Calculated properties

| Compound | System | Functional | Remark | C_Q(⁶⁷Zn) [MHz] | Asymmetry parameter of the nuclear quadrupole interaction |
|---|---|---|---|---|---|
| a-InGaZnO₄ (cooling rate 270 K/ps) | Zn atom (neighbours O at 1.92, 1.94 and 2.03 Å; H at 1.59 Å; nearest metal Zn at 2.82 Å; 1.59 Å from the defect) at interstitial H (charge -1; as H on metal; nearest metals Zn at 1.6 Å, In at 1.8 Å, Zn at 3.0 Å, Ga at 3.2 Å and In at 3.3 Å) | LAK on r²SCAN geometries | such values missed their lab check; a learned potential made the glass; usually not the lowest form at this charge; includes a lasting rearrangement of the glass | 15.6 | 0.82 |